Computed values

With r2SCAN ΔSCF, we obtain for a hydroxyl's O at interstitial H (charge +1) in amorphous In-Ga-Zn oxide (In:Ga:Zn = 3:1:1) (remark: a learned potential made the glass; some sites aren't minima in HSE06; some sites include a lasting rearrangement of the glass) a dispersion (1 s.d.) of oxygen 1s core-level shifts among 32 sites of 0.36 eV.

With r2SCAN meta-GGA, we obtain for vacancy-assisted Rh migration in Ru2Al3 (I4/mmm) (Rh substituting for Al together with an Al vacancy as the initial state, whose lowest-energy solute-vacancy complex places Rh on an Ru site) (remark: this method missed its lab check; an upper bound) an activation energy for diffusion with a frozen-in vacancy concentration of 0.75 eV.

With rev-vdW-DF2, we obtain for Mo(N(CH3)2)4* ⟶ Mo(N(CH3)2)3* + N(CH3)2* over Mo(110) with preadsorbed Zn at 14.3 atoms nm⁻² (slab cell with a surface area of 1.75 nm²) (remark: DFT didn't follow the whole path) a length of the breaking Mo-N bond in the transition state of 2.95 angstrom, a ν_imag of the transition state (magnitude, slab frozen) of 51 1/cm, a q_Bader(ads) at the TS of -0.46 e and a ZPE correction to E_a,fwd of 0.01 eV.

Calculations on Ru/Si-terminated RuSi(110) (CsCl structure) with one Si atom at a depth of 4.2 Å replaced by Nb with BEEF-vdW on rescaled rev-vdW-DF2 geometries (remark: the same calculation in rev-vdW-DF2 missed its lab check on pure metals) yield a substitution energy of Nb for Si relative to bulk Nb and bulk Si of 0.61 eV.

With harmonic transition-state theory on RPBE//rev-vdW-DF2, we obtain for CoH(PF3)4* dissociation to Co(PF3)4* and H* on the Co/Si-terminated CoSi(100) surface at a preadsorbed P coverage of 5.1 nm⁻² (slab cell with a surface area of 1.56 nm²) (remark: the reactant is unbound in this method, so this means little) a 200 °C forward rate constant, log10(k/s⁻¹) of -3.8, a 300 °C forward rate constant, log10(k/s⁻¹) of -0.9 and a 400 °C forward rate constant, log10(k/s⁻¹) of 1.1.

With BEEF-vdW on rev-vdW-DF2 geometries, we obtain for an ordered monolayer of the alkyne C20H38 (R-C≡CH → RCC* + ½ H2, R = octadecyl) on bare RuAl(110) (5.32 molecules per nm², 2 per cell) (remark: this kind of calculation missed its lab check; r2SCAN+rVV10's magnetism here may be an artefact; such changes were mostly too negative) a coating-induced work function change of -1.12 eV.

Calculations on the band of the antisymmetric C-H stretch of CH3 bonded to N (the higher in wavenumber of 2 such; 10 modes per cell) at the reacting site after the step Hf(NMe2)4 → Hf(NMe2)3* + NMe2* on bare Al(111) (1.1 nm² cell) with r2SCAN+rVV10 (remark: such values missed their lab check in r2SCAN+rVV10; the product may have lower forms) yield a lower end of the band's harmonic frequency range of 2992 1/cm and a position of the band's highest-lying mode in the harmonic approximation of 3090 1/cm.

Calculations on a pair made of Sn at the Hf position and Ba at the Hf position in monoclinic hafnium(IV) oxide (P2_1/c) (charge -1, spin 1/2, about C1 symmetry, nucleus: O with 1 O at 2.04 Å and 3 Hf at 2.11 to 2.23 Å, with the most spin) with r2SCAN on HSE06 geometries yield a C_Q(¹⁷O) of -7.09 MHz and a Voronoi spin population of the atom of 0.518 electrons.

Calculations on a bilayer of WSiGeN4 (N-Ge-N-W-N-Si-N from the bottom) on MoSi2N4 in AbBcBbA BcCaCcB stacking (bottom-up stacking notation, uppercase anions, strained into a commensurate 1×1 cell) with r2SCAN+rVV10 (remark: not checked against measurements) yield a VBM at Γ relative to the vacuum level above of -4.687 eV, a fraction of the VBM state localized on layer 1 from the bottom of 97 %, a fraction of the VBM state localized on layer 2 from the bottom of 3 %, a CBM at K vs. vacuum (top surface) of -3.092 eV, a projected weight of the lowest-energy conduction band state on layer 1 from the bottom of 0.00 % and a projected weight of the lowest-energy conduction band state on layer 2 from the bottom of 100 %.

Calculations on La on Hf's site next to Ta on Hf's site in HfZrO4 (Pc) (an ordered alloy, in its lowest form at each charge) with r2SCAN meta-GGA (remark: not checked against measurements) yield a relaxation volume at charge -1, Fermi level at the top of the valence band of 13.5 Å^3 and a relaxation volume ΔV_rel of the -1 charge state, Fermi energy at the conduction band edge of 11.5 Å^3.

With r2SCAN+rVV10, we obtain for a cluster of 5 W atoms on the bare NiAl(110) surface (minimum-energy piled-up or vertical arrangement) a shortest W-W distance in the cluster of 2.44 angstrom, a d_min(Ni_surf) of 2.44 angstrom, a Bader net charge on the supported cluster (positive = electron-deficient) of -0.68 e, a net Hirshfeld spin moment of the cluster of 0.0 μ_B and a cluster/support interaction energy with the isolated cluster kept at its adsorbed geometry (positive for attraction) of 12.14 eV.

With DFT (PBEsol), we obtain for the band of the O-H stretch of weakly hydrogen-bonded OH bonded to Si (the lower in wavenumber of 2 such; one mode per cell) at the reacting site before the step O-HfCl3* + glycol → O-HfCl2(OCH2CH2OH)* + HCl (earlier: HfCl4 binds at O-H and loses Cl as HCl) on hydroxylated α-cristobalite SiO2(101) (single silanols, 4.9 OH/nm²) (1.6 nm² per periodic cell) (remark: not checked against measurements) an IR intensity per cell with the field normal to the surface of 9.7 km/mol.

Calculations on hydrated HF and H3O⁺ cleaving the Ge-Ge bond of GeH(OH)2-GeH3, a cluster model of Ge (associative mechanism, 3 additional explicit waters, preformed etchant complex at 1 mol/L) with LC-ωPBE-D3(BJ)/SMD//B3LYP-D4 (remark: this method missed its lab check) yield a G_rel of the reactant complex (RC) at 25 °C, with the infinitely separated reactants set to zero of 9.5 kJ/mol, a ΔG(INT1, adduct) at 25 °C relative to separated reactants of 72.8 kJ/mol, a G_rel of the second TS (Ge–Ge bond rupture, 25 °C, zero at the isolated reactants) of 176.8 kJ/mol, a ΔG of the second intermediate vs. separated reactants (bond broken, new group bound to the center, 25 °C) of 169.9 kJ/mol, a TS3 Gibbs energy vs. free reactants (2 H transfers, 25 °C) of 163.8 kJ/mol and a Gibbs free energy change from the separated reactants to the product complex at 25 °C of 7.5 kJ/mol.

With HSE06 hybrid DFT, we obtain for a near-interface V_Al in a pseudomorphic Al0.5Ga0.5N/GaN(0001) heterostructure (d = 1.6 Å from interface 1 into Al0.5Ga0.5N, the Ga face (0001) of GaN against Al0.5Ga0.5N, 4-fold N coordination) (remark: one site in one model; the defect moves or rebonds away from this site; this method missed its lab check; includes rebonding) a mass-weighted atomic displacement on charge capture or emission, ΔQ (+3/0) of 11.5 amu^½ Å.

Calculations on Hf0.5Zr0.5O2:Er (Pca2₁, 6.25% cation-site substitution, 1.56% of O sites vacant for charge balance) (coherent with the (001) plane of the polar phase at +2% biaxial strain, in its own most stable orientation, one SQS supercell (Hf15Zr15Er2O63)) with r2SCAN+rVV10 yield an effective number of nearest neighbors of O of 3.3 and an average bond length of O of 2.148 angstrom.

Calculations on a pair made of F at the C position and Be at the Si position in 4H-carborundum (4H phase, charge state -1, on the C site coordinated by 4 Si at 1.89 Å and the Si site coordinated by 4 C at 1.89 to 1.90 Å) with r2SCAN meta-GGA (remark: such values missed their lab check; the frozen core may make Si's shifts 10 to 20% too large) yield an initial-state Si 2p BE shift vs. pristine bulk (one atom, 2.5 Å from defect center) of 0.47 eV, a silicon 2p initial-state chemical shift in binding energy, referenced to the perfect lattice and averaged over the 2 atoms in the lower-valued of 2 distinct sets lying 2.8 Å from the centre of the defect of -0.49 eV, an initial-state Si 2p core-level binding energy shift relative to the pristine crystal, averaged over 2 atoms at 2.8 Å from the defect center (higher value of 2 inequivalent site types at that distance) of -0.28 eV, an initial-state contribution to the Si 2p XPS binding-energy shift from the pristine crystal, averaged over 2 atoms 3.1 Å from the defect centre of -0.57 eV, an initial-state contribution to the Si 2p XPS binding-energy shift from the pristine crystal, averaged over 2 atoms 3.5 Å from the defect centre of -0.63 eV and an initial-state contribution to the Si 2p XPS binding-energy shift from the pristine crystal, averaged over 2 atoms 3.7 Å from the defect centre of -0.54 eV.